DFT results

- Ag1 In3 Rh2 (P4/mmm, tetragonal): DFT-PBEsol intrinsic resistivity at 300 K 18 μΩ cm
- C2 N1 V3 (Immm, orthorhombic), biaxially strained by +1% in the (001) plane: DFT-PBEsol (remark: without LO-TO splitting) highest-frequency Γ mode without LO–TO splitting 692 1/cm